DFT results

InGaZnO₄ (amorphous), H on metal at an O vacancy holding one H (charge -1; with two electrons trapped on metals)
functional: HSE06 on r2SCAN geometries
remark: such values missed their lab check, which had only other elements; a learned potential made the glass; some sites may ionize in a larger cell; some sites aren't minima in HSE06; some sites include a lasting rearrangement of the glass; most sites are probably less stable than at charge +1
size of the quadrupole coupling C_Q of ²H (mean over the 7 sites where it's bonded to 2 In): 0.063 MHz
size of the quadrupole coupling C_Q of ²H (mean over the 6 sites where it's bonded to 1 In and 1 Ga): 0.075 MHz
size of the quadrupole coupling C_Q of ²H (mean over the 9 sites where it's bonded to 1 In and 1 Zn): 0.060 MHz
size of the quadrupole coupling C_Q of ²H (mean over the 4 sites where it's bonded to 2 Zn): 0.062 MHz